{"compound": "NaFeAs", "space_group": "P4/nmm", "system": "neutral Fe vacancy, 24-atom cell, from the pure elements", "method": "PBEsol", "remark": "doubtful", "formation energy [eV]": 0.72}
{"compound": "hexagonal vanadium diboride", "system": "(11-20) surface plane, 9.0 Å thick film", "method": "PBE", "surface energy [J/m²]": 3.15}
{"compound": "SiSn", "space_group": "F-43m", "system": "(110) surface, 10.7 Å film, hydrogen-capped", "method": "HSE06@PBE", "theoretical band gap [eV]": 1.56}
{"compound": "Sc₂YN₃", "space_group": "P-3m1", "method": "PBEsol", "volume [Å³ per atom]": 12.2}